{"formula": "W", "sg": "Im-3m", "case": "[010] step on the (100) surface, non-reconstructed (501) vicinal slab, 1 ML step height, 7.9 Å terrace width", "xc": "PBEsol", "decrease in step formation energy per step period upon structural relaxation [meV]": 91, "number of extra broken bonds per step period relative to the terraces (3.28 Å cutoff)": 1, "period along the step edge [angstrom]": 3.16, "step height [angstrom]": 1.58}